DFT results

| Formula | Case | Theory | Remark | log10 of the equilibrium fractional coverage by the intact molecule at 250 °C, ignoring reactions |
|---|---|---|---|---|
| a-SiO$_{2}$ slab with 4.1 surface OH per nm² | tricarbonyl(trimethylenemethane)ruthenium adsorbed on a full inhibitor layer of trimethoxy(propyl)silane (bound by Si(nPr)(OMe)3 + H* → SiC5H13O2* + CH4O; 2.8 per nm²), in-plane cell area 1.45 nm², pressure of the gas 10 Pa | transition-state theory on HSE06-D3(BJ)//r²SCAN+rVV10 | not checked against measurements; one patch of a glass that a learned potential made; the slab has a lower form; with estimated vibrations | -10.1 |